First-principles data

Task: estimate the DFT (PBE) result for trigonal Ni1 O3 Zn2 (P3̄m1) (on the lattice of Mn2NiO3).
Answer: net moment 0.00 μB per atom

Q: What does LDA (VWN) give for monoclinic Bi2 Fe1 O6 Ru1 (C2/m)?
A: The net moment is 0.45 μB per atom.

Task: estimate the DFT (r2SCAN) result for B2 MnNi (Pm3̄m).
Answer: net moment 2.39 μB per atom

Q: What does vdW-DF-cx give for tetragonal Fe1 Mn1 Ni5 Pt1 (P4/mmm) (-1.5% biaxial strain in the (100) plane)?
A: The net moment is 1.21 μB per atom.

Q: What does DFT (PBE) give for monoclinic O4 Ti1 V1 (Pc) (+0.5% uniaxial strain along [001])?
A: The net moment is 0.17 μB per atom.

Q: What does PBE+U give for tetragonal Gd1 Os4 Sn6 (I4̄2m)?
A: The net moment is 0.00 μB per atom.

Task: estimate the DFT (LDA) result for Y2FeAlO6 (Fm-3m) (at 20 GPa).
Answer: net moment 0.10 μB per atom

As measured, MnB (FeB type, Pnma) at ambient pressure has a saturation moment per atom of 0.915 μB.
Task: estimate the DFT (PBEsol) result for FeB-type MnB (Pnma) (at 1.5 GPa).
Answer: net moment 0.89 μB per atom

Q: What does DFT (r2SCAN) give for Na3PdNiO4 (Cmcm)?
A: The net moment is 0.11 μB per atom.

Task: estimate the DFT (PBEsol) result for rhombohedral ordered MnTe₀.₇₅Se₀.₂₅ (R3̄m) (+1.5% uniaxial strain along [0001], other dimensions held).
Answer: net moment 0.00 μB per atom

Task: estimate the LDA (VWN) result for rutile VO2 (P42/mnm).
Answer: net moment 0.32 μB per atom

Task: estimate the DFT (PBE) result for trigonal Cr4 Hf1 Sc1 (P3̄m1).
Answer: net moment 0.00 μB per atom